Calculated properties

[LDA] InGa4P3As2 in No. 119, neutral missing phosphorus atom (v_P) (site 2 of 2), 30-atom simulation cell: calculated largest energy gap near the Fermi level = 0.574 eV, calculated ε(lowest unoccupied) − ε(highest occupied) = 0.000 eV